| formula | symmetry | functional | formation energy [eV/atom] |
|---|---|---|---|
| MgTa2S6 | C2/m, no. 12 | GGA-PBEsol | -0.85 |